Simulation summary

| crystal | space group | system | theory | remark | result |
|---|---|---|---|---|---|
| Ag3Cu2 | R-3m | Mg substituting for Ag (Mg(Ag)) (next to 12 Ag), 1 in 21 | r2SCAN | - | lattice constant a 2.802 Å; length of lattice vector c 33.37 Å; mean dopant–neighbour distance over the 12 closest atoms 2.866 Å; volumetric strain based on volume per atom 0.022 % |
| GeLa6Se5 | C2/m | I substituting for Se (I(Se)) (site 3 of 3), 1 in 15 | HSE06 | - | density of electronic states g(E) within roughly 0.4 eV on either side of the Fermi level 0.402 states/eV per atom |
| HfSe4Te | - | free-standing 2D crystal | HSE06 | - | calculated maximum gap around the Fermi energy 1.509 eV; calculated energy gap between occupied and unoccupied states 1.509 eV |
| Au7Mn | I4/mmm | neutral Mn antisite on the Au site (Mn(Au)) (site 2 of 3), 32-atom cell, Au-rich | PBEsol | - | defect formation enthalpy ΔHf 0.0 eV |
| Sc3Se | - | (001)-oriented slab, about 8 Å thick, with In for the outermost Sc | HSE06 | - | density of electronic states g(E) within roughly 0.2 eV on either side of the Fermi level 0.519 states/eV per atom |
| La2RuAgC | P4/mmm | Cd substituting for Ag, 1 in 6 | r2SCAN | - | lattice constant a 5.362 Å; length of lattice vector c 3.908 Å; mean dopant–neighbour distance over the 8 closest atoms 3.354 Å; volumetric strain based on volume per atom 0.403 % |
| Ca5MgS6 | C2/m | - | r2SCAN | - | lattice constant a 6.885 Å; lattice constant b 11.93 Å; length of lattice vector c 6.882 Å |
| Cd4ZnS4Te | R3m | (11-20) surface, 4.1 Å film | r2SCAN+D3(BJ) | - | EA 3.5 eV |
| NpIn3 | Pm-3m | Zr substituting for Np, 1 in 8 | PBEsol | doubtful: the moment doesn't fit the electron count, so bands are partly filled on this k-mesh | calculated energy gap between occupied and unoccupied states 0.000 eV |
| Cu2PdY4Zn | - | (11-20)-oriented slab, about 7 Å thick ({110} on the underlying cubic axes), with Li for the outermost Cu | PBEsol | doubtful | net spin moment 0.1 μB/atom |
| Nb4ZnSnC2 | P-6m2 | (11-20) surface, 7.9 Å film | N12 | - | work function 3.4 eV |
| Ga2Al3Sb5 | I-4m2 | neutral Sb vacancy (next to 4 Ga), 30-atom cell | r2SCAN | - | avg. 1NN radial relaxation around the defect (+ outward, − inward) -0.250 Å; maximum host-atom displacement 1.148 Å |
| Al12V | Im-3 | Ge substituting for Al (Ge(Al)), 1 in 24 | LDA | - | density of electronic states g(E) within roughly 0.4 eV on either side of the Fermi level 0.484 states/eV per atom |
| AlCa3Na3Sb4 | P6_3mc | neutral Na vacancy (V(Na)), 44-atom cell | r2SCAN | doubtful | total magnetic moment per cell 0.500 Bohr magnetons; largest atomic spin magnetic moment 0.028 Bohr magnetons |
| Nb4Mo5 | I4/mmm | Hf substituting for Nb, 1 in 12 | HSE06 | - | density of electronic states g(E) within roughly 0.4 eV on either side of the Fermi level 0.519 states/eV per atom |
| ClRhTe | C2/m | free-standing 2D crystal, 2 layers | HSE06+D3(BJ) | - | EA 4.2 eV |
| AgPt3Zn2 | P4/mmm | - | PBEsol | - | density of electronic states g(E) within roughly 0.4 eV on either side of the Fermi level 0.308 states/eV per atom |
| Mo2Si6Ta | C222 | neutral Mo vacancy (V(Mo)), 36-atom cell, from the pure elements | PET-MAD-S 1.6 (machine-learned potential) | - | defect formation enthalpy ΔHf 3.1 eV |
| ilmenite-type nickel titanate | - | N substituting for O (N(O)), 1 in 24 | r2SCAN | not the ground state | calculated maximum gap around the Fermi energy 0.840 eV; calculated energy gap between occupied and unoccupied states 0.438 eV |
| MoNb2S8Zr | Pmm2 | - | HSE06+D3(BJ) | - | calculated band gap Eg 0.0 eV |
| NbO4V | C2/m | (110) slab, 11.0 Å film | r2SCAN+D3(BJ)-ATM | - | IP 4.8 eV |
| GaNb | I4_1/amd | (110) slab, 7.7 Å film | r2SCAN+SOC | doubtful: it includes the strain energy of another functional's geometry | surface energy 1.8 J/m² |
| Ba2O9V3 | P2_1 | Br substituting for vanadium (Br(V)) (site 2 of 3), 1 in 6 | AM05 | - | total magnetic moment per cell 2.001 Bohr magnetons; largest atomic spin magnetic moment 0.958 Bohr magnetons |
| RbIn4 | I4/mmm | neutral In vacancy (4-fold site), 25-atom cell | HISS | - | density of electronic states g(E) within roughly 0.4 eV on either side of the Fermi level 0.317 states/eV per atom |
| CsCuK4O2Se | P4/mmm | Cd substituting for Cu (Cd(Cu)), 1 in 4 | optPBE-vdW | doubtful: the moment doesn't fit the electron count, so bands are partly filled on this k-mesh | total magnetic moment per cell 0.752 Bohr magnetons; largest atomic spin magnetic moment 0.069 Bohr magnetons |
| MgRh2Si | Fm-3m | neutral Rh vacancy (V(Rh)), 32-atom cell, from the pure elements | r2SCAN | - | defect formation enthalpy ΔHf 1.3 eV |
| Mg3Zn2STe4 | Cm | - | M06-SX | - | calculated band gap Eg 1.7 eV |
| CaCl2 (calcium chloride) | - | (101)-oriented slab, about 14 Å thick, with I for the outermost Cl | TM | - | IP 6.5 eV |
| CuMg3Y2 | R-3m | - | r2SCAN | - | density of electronic states g(E) within roughly 0.4 eV on either side of the Fermi level 0.814 states/eV per atom |
| Cd2HgS2Se | Cmc21 | (100) surface, 6.3 Å film | HSE06 | - | EA 3.9 eV |
| marcasite-type ruthenium dinitride | - | (001) slab, 6.7 Å film | HSE06 | - | work function 3.6 eV |
| Hf2PtSSe4Te | Cm | - | HSE06+D3 | - | calculated band gap Eg 0.9 eV |